Computed values

We ran CCSD(T)//ωB97X-D3(BJ) on the gas-phase ion-pair formation e⁻ + AlH3(NHMe2) → AlH3⁻ + HNMe2⁺ + e⁻ (remark: not checked against measurements) and found that its E_th (thermochemical, 0 K) is 9.31 eV.
We ran HSE06 on r2SCAN+rVV10 geometries on t-phase Hf0.5Zr0.5O2 (P42/nmc) with 18.8% Lu (cation-site basis) and 4.69% compensating O vacancies (O-site basis) (σ = 0, single SQS configuration, Hf13Zr13Lu6O61) (remark: not checked against measurements; nearer to cubic than to tetragonal) and found that its calculated E_gap (counting any defect levels) is 5.48 eV.
We ran r2SCAN on interstitial Ta in monoclinic HfO2 in P21/c (charge +1, atom: O with 1 Ta at 2.08 Å and 3 Hf at 2.12 to 2.19 Å, 2.1 Å from the defect) and found that its ground-state Bader charge of O is -1.30 e and its shift in the QTAIM atomic charge of O from its value in the defect-free crystal is -0.01 e.
We ran ωB97X-D3(BJ) on gaseous CuCl (name: copper monochloride) and found that its Hirshfeld partial charge on copper is 0.42 e and its Hirshfeld partial charge on chlorine is -0.42 e.
When 2L ZrSe2 with parallel AbC BcA stacking (stacking order: bottom → top, anions: uppercase) is calculated with optB86b-vdW (remark: not checked against measurements), the VBM relative to the vacuum level above is -5.665 eV and the conduction band minimum relative to the top vacuum level is -5.403 eV.
We ran PBEsol ΔSCF on r2SCAN geometries on an added Nb atom (bonded to 6 O at 1.80 to 2.21 Å; 2.9 Å into the monoclinic HfO2(010) from the electrode's outer plane) at Nb on Hf's site (2.9 Å into the monoclinic HfO2(010) from the electrode's outer plane) in a stack of monoclinic HfO2(010) between TiN(001) electrodes with 3.7 more O per nm² (remark: atoms' shifts narrowly missed their lab check; one small model of the interface; a final state screened by an electron from the metal, up to 1 eV under the poorly screened one; the oxide's binding energies are probably too high) and found that its Nb 3d core-level shift relative to the free NbF5 molecule (solid BE from E_F, molecular BE from E_vac) is -10.95 eV.
When Mo substituting for Ru at the Σ3 (112)[1-10] symmetric tilt grain boundary in CsCl-type RuAl (solute coverage 2.29 atoms/nm²) is calculated with r2SCAN, the nearest-neighbor Mo-Ru distance (shortest) is 2.35 Å, the nearest-neighbor Mo-Al distance (shortest) is 2.62 Å, the Bader charge of the Mo solute is -0.01 e and the increase in normal expansion over the pure, solute-free grain boundary is 0.04 Å.
When YRuB2 in Pnma, No. 62 (r2SCAN-optimized geometry with lattice parameters b < a < c) is calculated with HSE06, the G/A (ballistic) across (111) is 0.300 ×10¹⁵ S/m².